DFT results

monoclinic Rb2CdZn2S4 (space group C2/m, no. 12) | PBEsol | Hill shear modulus 15.77 GPa | VRH-averaged elastic modulus E 41.09 GPa | ν_VRH 0.303 | isotropic aggregate V_P 3.629 km s⁻¹ | shear sound speed (polycrystalline) 1.931 km s⁻¹
LaAuAl (space group Imm2), (100) surface, 4.6 Å film | r2SCAN | surface energy 1.2 J m⁻²
NaCl-type cadmium selenide, Cd-site W (W_Cd), on 1 of 16 sublattice sites | r2SCAN (remark: doubtful: a missing or small moment may come from starting with too little spin, or none) | mean dopant–neighbour distance over the 6 closest atoms 2.594 Å
monoclinic Mg3CdZn2Te6 (space group Cm, no. 8), neutral antisite Cd on the Mg sublattice (Cd_Mg) (site 3 of 3), 36-site supercell | r²SCAN+rVV10 | calculated largest energy gap near the Fermi level 1.927 eV | calculated energy separation between the highest filled and lowest empty states 1.927 eV